Task: estimate the DFT-PBEsol result for PdSbSr [Pnma].
Answer: shear modulus 35 GPa and Young's modulus 90 GPa

Task: estimate the DFT (r2SCAN) result for MgGe(BO3)2 [R-3].
Answer: shear modulus 107 GPa and Young's modulus 265 GPa

Task: estimate the DFT (r2SCAN) result for BiIn2Pt9 [P4/mmm].
Answer: shear modulus 59 GPa and Young's modulus 162 GPa

Task: estimate the DFT (r2SCAN) result for Hf5K4O12 [P-3m1].
Answer: shear modulus 66 GPa and Young's modulus 171 GPa

Q: What does DFT (r2SCAN) give for Ni2PRh [Cmcm]?
A: The shear modulus is 76 GPa and the Young's modulus is 205 GPa.

Q: What does r²SCAN+rVV10 give for BiIn3Te2 [I4/mmm]?
A: The shear modulus is 24 GPa and the Young's modulus is 62 GPa.

Task: estimate the r²SCAN+rVV10 result for GeMgPt2 [Cmcm].
Answer: shear modulus 49 GPa and Young's modulus 131 GPa

Task: estimate the r²SCAN+U result for Tl2NiMn2O6 [R-3].
Answer: shear modulus 23 GPa and Young's modulus 55 GPa